Calculated properties

Within r²SCAN+U, Ti13O22 in No. 2 is found to have a mean electron mass of 35.00 electron masses.

CsPuBr6 in No. 166 was studied in r²SCAN+rVV10, where its mean electron mass equals 7.70 electron masses.

MgFeAlCr3O8 in No. 1 was studied in r²SCAN+U, where its mean electron mass equals 2.10 electron masses.

Within r²SCAN+rVV10, Cs2MgBr4 in No. 139 is found to have a mean electron mass of 0.38 electron masses.

Within r²SCAN+U, AlVW2O8 in No. 13 is found to have a mean electron mass of 5.00 electron masses.

K4NiO4 in P42/nmc was studied in r²SCAN+U, where its mean electron mass equals 16.00 electron masses.

RbKH2 in No. 166 was studied in r2SCAN, where its mean electron mass equals 0.52 electron masses.

Within r²SCAN+U, V(PO4)(OH) in C2/c is found to have a mean electron mass of 2.40 electron masses.